Simulation summary

Calculations on an O atom (bonded to 1 Ga and 2 Zn; 2.85 Å from the defect) at interstitial H (charge +1; as a hydroxyl; nearest metals Zn at 2.3 Å, Zn at 2.4 Å, Zn at 2.5 Å, In at 2.5 Å and In at 2.7 Å) in amorphous InGaZnO4 with LAK on r2SCAN geometries (remark: such values missed their lab check; a learned potential made the glass) yield a quadrupole coupling C_Q of ¹⁷O of -4.31 MHz.